EuZrF7 (#4) by r²SCAN => Eu 5d orbital occupancy per atom 0.9, occupied Eu 5d band center relative to the valence band maximum -3.32 eV, Eu 4f orbital occupancy per atom 6.1, occupied Eu 4f band center relative to the valence band maximum -0.54 eV, Zr 4d orbital occupancy per atom 1.5, occupied Zr 4d band center relative to the valence band maximum -3.80 eV
ThRh2Ge2 (#139) by r²SCAN => Ge 4s orbital occupancy per atom 1.3, germanium 4s band centre (filled states only, Fermi level at zero) -9.61 eV, Ge 4p orbital occupancy per atom 2.7, germanium 4p band centre (filled states only, Fermi level at zero) -3.87 eV